PBEsol+DMFT run on MgTaCo2 (Fm-3m), on the lattice of MgTaRu2 finished: calculated band gap = 0.00 eV
PET-OMat-S (machine-learned potential) run on rhombohedral Rh3Zn3Ti2 (R-3m, #166) finished: formation energy = -0.47 eV/atom
r2SCAN+D3(BJ) run on TaSeS (Pm) finished: density of states within about 0.4 eV of the Fermi level = 0.494 states/eV per atom
PET-MAD-S 1.6 (machine-learned potential) run on orthorhombic Cr3C2 (Cmcm, #63), +3% (001) biaxial strain, out-of-plane dimension fixed finished: energy relative to the unstrained cell = 30.96 meV/atom, mean in-plane stress, positive in tension = 17.62 GPa
DFT (PBEsol) run on tetragonal Ni2PtMn (P4/mmm, #123) finished: net magnetic moment = 1.14 μB/atom
DFT (r2SCAN) run on rhombohedral AlRuBi2O6 (R-3, #148), under biaxial strain of +0.5% in the (0001) plane finished: strain normal to the (0001) plane = -0.320 %
mBEEF run on SnCdSe2 (P3m1) finished: calculated band gap = 0.53 eV
hybrid DFT (HSE06) run on In5GaP2As4 (P4mm), at 3 GPa finished: calculated band gap = 0.00 eV
PET-MAD-S 1.6+D3(BJ) (machine-learned potential) run on Hf4SnS3Se7 (P3m1), -0.8% uniaxial strain along [1-100] finished: volume = 24.3 Å³/atom
DFT (PBEsol) run on Pt3C (P6322) finished: lowest optical phonon at the zone centre (negative if imaginary) = 63.26 cm⁻¹, reflectance at 589 nm = 49.44 %, extinction coefficient at 193 nm = 2.003
DFT (PBEsol) run on rhombohedral Al3CoW2 (R-3m, #166) finished: volume = 13.5 Å³/atom
PBE0 run on trigonal GaFeRbF6 (P312, #149), shear strain of +1.2% between the [0001] and [1-100] directions finished: net magnetic moment = 0.44 μB/atom